- InGaZnO4 in the amorphous phase, O atom (neighbours Ga at 1.85 Å (which has 4 O), Zn at 1.87 Å (3 O), In at 2.27 Å (6 O), In at 2.39 Å (6 O); 3.02 Å from the defect) at an O vacancy (charge 0; the missing O was bonded to 2 Ga and 1 Zn; nearest metals Ga at 1.6 Å, Ga at 1.6 Å, Zn at 2.0 Å, Zn at 3.8 Å and In at 3.8 Å): r2SCAN ΔSCF (remark: not checked against measurements; a learned potential made the glass) O 1s core-level binding energy shift relative to the O average in the defect-free film 0.38 eV
- the Σ59 (553)[1-10] symmetric tilt grain boundary in rock-salt TaC: RPBE (remark: not checked against measurements) work of separation of the interface 4.54 J m-2
- the gas-phase dissociative electron attachment e⁻ + MoFCl2 → MoFCl⁻ + Cl: ωB97M-V//ωB97X-D3(BJ) (remark: not checked against measurements) reaction threshold energy from thermochemistry at 0 K 2.21 eV
- breaking of the Ga-As bond in a cluster model of GaAs, GaCl2(H2O)-AsH2, on reaction with OH⁻ in the aqueous phase, 3 extra explicit H2O, [etchant] = 1 M, hydrolysis pathway: ωB97M-V/C-PCM//B3LYP-D4 (remark: this method missed its lab check; the metal has fewer neighbors than in many solids, so may react far more easily than its film; the metal may hold too few waters; ωB97M-V's barriers on metals are below measured ones) Gibbs free energy barrier at 25 °C (largest rise from the reactants or any preceding minimum) 98.2 kJ/mol, log10 of the Eyring rate constant per bond (s⁻¹) at 25 °C and 1 M etchant -4.4